crystal; case; theory; remark; result
the reaction CH3CH* → CH2CH* + H* on Si-terminated HfSi(210) (axes b < c < a); -; rev-vdW-DF2; not checked against measurements; ΔE of reaction with adsorbates at infinite separation 0.39 eV
Si₃H₈* → SiH₃SiH₂* + SiH₃* on tetragonal MoSi₂(112) (Si-terminated) with 14.5 F/nm² preadsorbed; 1.24 nm² cell; optB88-vdW//rev-vdW-DF2; "not checked against measurements; the surface itself rearranges; the layer rearranges into a lower form than its reference; the layer rearranges into a higher form than its reference, and a lower one may exist; an adsorbed state may be short-lived; the layer has a lower arrangement that the search missed; may include a further rebuilding of the surface"; ΔE of reaction with adsorbates at infinite separation 0.59 eV
ZrO₂ with an amorphous structure; reaction Zr-O + CH3OH → Zr-OCH3 + H-O of one molecule with one Zr-O bond, at one 2.05 Å bond picked as typical, with the attacked Zr bonded to 6 O, and the leaving O to 3 Zr at angles of 99° and 125° to the bond; PBE0-D3(BJ) on r2SCAN+rVV10 geometries; "the same calculation in r2SCAN+rVV10 missed its lab check on reaction energies; a learned potential made the glass; other bonds change too; the search is unsure in glasses with a metal; the molecule splits at another bond first"; product-state energy with the free molecule plus empty glass as the zero of energy (negative = more stable) 2.31 eV
adsorbed CH₃CCHCCH₃ → adsorbed CH₃CCHCCH₂ + adsorbed H on θ-CuAl₂(101) with Al/Cu termination; -; r2SCAN+rVV10//rev-vdW-DF2; "not checked against measurements; the surface itself rearranges"; ΔE of reaction with adsorbates at infinite separation -0.24 eV
Si₃H₈* dissociation to SiH₃SiH₂SiH₂* and H* on N(CH₃)₂-precovered (3.7 nm⁻²), Si-terminated C54-TiSi₂(111); 1.36 nm² cell; r2SCAN+rVV10//rev-vdW-DF2; "not checked against measurements; an adsorbed state may be short-lived; it may split as it lands; the layer rearranges into a higher form than its reference, and a lower one may exist"; ΔE of reaction with adsorbates at infinite separation -0.17 eV
GeSe₂ with an amorphous structure; reaction Ge-Se + H2S → Ge-SH + H-Se of one molecule with one Ge-Se bond, at one 2.39 Å bond picked as typical, with the attacked Ge bonded to 4 Se, and the leaving Se to 1 Se and 1 Ge at an angle of 102° to the bond; r2SCAN on r2SCAN+rVV10 geometries; "the same calculation in r2SCAN+rVV10 missed its lab check on reaction energies; a learned potential made the glass; includes a lasting rearrangement of the glass"; product-state energy with the free molecule plus empty glass as the zero of energy (negative = more stable) 0.81 eV
reaction AlH2(EtCp)* → AlH(EtCp)* + H* on Al-terminated NiAl(100); -; rev-vdW-DF2; "this method puts whole depositions too far uphill; an adsorbate's ring lies on the surface, and has nearly left its metal"; ΔE of reaction with adsorbates at infinite separation -0.08 eV
InGaZnO₄ with an amorphous structure; reaction In-O + HBr → In-Br + H-O of one molecule with one In-O bond, at one 2.07 Å bond picked for a low product, with the attacked In bonded to 6 O, and the leaving O to 1 Ga and 2 In at angles of 98° and 159° to the bond; r2SCAN on r2SCAN+rVV10 geometries; "the same calculation in r2SCAN+rVV10 missed its lab check on reaction energies; a learned potential made the glass; other bonds change too; the search is unsure in glasses with a metal; the molecule falls apart with no barrier"; product-state energy with the free molecule plus empty glass as the zero of energy (negative = more stable) 0.14 eV
amorphous La2O3; reaction La-O + H2 → La-H + H-O of one molecule with one La-O bond, at one 2.39 Å bond picked for a low transition state and for a low product, with the attacked La bonded to 6 O, and the leaving O to 3 La at angles of 105° and 106° to the bond; PBE0-D3(BJ) on r2SCAN+rVV10 geometries; "the same calculation in r2SCAN+rVV10 missed its lab check on reaction energies; a learned potential made the glass; other bonds change too; the search is unsure in glasses with a metal; the attacked bond doesn't fully break"; product-state energy with the free molecule plus empty glass as the zero of energy (negative = more stable) -1.05 eV
decomposition of surface-bound N₂O to surface-bound N₂ and O on Ir(111) with 7.8 coadsorbed CO per nm²; 1.03 nm² cell; rev-vdW-DF2; "not checked against measurements; the layer rearranges into a higher form than its reference, and a lower one may exist"; ΔE of reaction with adsorbates at infinite separation -2.03 eV
the reaction SiH3Cl* → SiH2Cl* + H* on Si-terminated IrSi(011) (axes b < a < c) precovered with 5.1 F per nm²; 1.57 nm² cell; RPBE//rev-vdW-DF2; "not checked against measurements; it may split as it lands"; ΔE of reaction with adsorbates at infinite separation -0.87 eV
Si(111) with one H on each top Si atom; "etch step (*Si)SiI3 + I(g) → *Si• + SiI4(g) (I• breaking the last Si-Si back bond; once the site has reacted with 2 HI), 1.15 nm² cell"; r2SCAN+rVV10; "not checked against measurements; other bonds change too; the path was followed in a higher electronic state; without the halogen atom's spin-orbit coupling"; ΔE from separated reactants to adsorbed products, prior to desorption -2.02 eV
TiSi₂O₆ with an amorphous structure; reaction Ti-O + NH3 → Ti-NH2 + H-O of one molecule with one Ti-O bond, at one 1.82 Å bond picked for a low transition state, with the attacked Ti bonded to 4 O, and the leaving O to 2 Ti at an angle of 131° to the bond; rev-vdW-DF2 on r2SCAN+rVV10 geometries; "the same calculation in r2SCAN+rVV10 missed its lab check on reaction energies; a learned potential made the glass; other bonds change too; the search is unsure in glasses with a metal"; product-state energy with the free molecule plus empty glass as the zero of energy (negative = more stable) -0.11 eV
reaction HI* → H* + I* on Mo(110) precovered with 1.7 PhEt per nm²; 1.75 nm² cell, PhEt: ethylbenzene; r2SCAN+rVV10//rev-vdW-DF2; "not checked against measurements; the search may have missed a lower arrangement of the layer"; ΔE of reaction with adsorbates at infinite separation -2.76 eV
GaN(0001), with three F for every four top Ga atoms; etch step *GaF + *N + HF(g) + H2O(g) → *GaF-F + *N-H + H2O(g), where F is shared with Ga (HF splitting its H-F bond over GaF and N, with H2O as the proton's relay), at a site where one N atom starts bonded to Ga at 1.95, Ga at 1.97, Ga at 1.98, Ga at 1.99 Å, 1.05 nm² cell; RPBE//r2SCAN+rVV10; "not checked against measurements; other bonds change too; the polar slab has an unscreened field; the product isn't quite the equation's"; ΔE from separated reactants to adsorbed products, prior to desorption -0.53 eV
dimer-reconstructed Ge(100)-(2×1) surface with each dimer atom capped by one H; etch step I(g) → I (on its neighbour Ge), with the surface's Ge-Ge (the named bond) parted, and Ge-H formed (the first reaction of I• near the Ge-Ge dimer bond of (*Ge)2(*GeH)GeI), 1.28 nm² cell; HSE06-D3(BJ)//r2SCAN+rVV10; "not checked against measurements; its electronic state is in doubt; without the halogen atom's spin-orbit coupling"; reaction energy relative to the separated reactants -1.21 eV